First-principles data

formula & symmetry & functional & remark & formation energy per atom [eV per atom] \\
\hline
CaRuRhP2 & I-4m2 & SevenNet-l3i5 (machine-learned potential) & - & -0.98 \\
Sn3BiSbSe6 & P312, trigonal & DFT-LDA & - & -0.25 \\
SrInGeH & P3m1, trigonal & RPA@r2SCAN & - & -0.43 \\
Ga3Al2Bi3Sb2 & C2, monoclinic & r2SCAN+SOC & doubtful: it includes the strain energy of another functional's geometry & -0.08 \\